Simulation summary

DFT-r2SCAN gives an O atom (bonded to 1 Ga and 2 Zn; 3.97 Å from the defect) at interstitial H (charge -1; as a hydroxyl; nearest metals Ga at 2.4 Å, Zn at 2.7 Å, In at 2.7 Å, In at 2.9 Å and Ga at 2.9 Å) in amorphous InGaZnO4 with a low mass density of 4.75 g cm⁻³ (remark: such values missed their lab check; a learned potential made the glass; it may ionize in a larger cell; metals trap two of the electrons, and in HSE06 such forms are almost never as stable as charge +1) a quadrupole coupling C_Q of ¹⁷O of 5.32 MHz and a field-gradient asymmetry η of 0.37.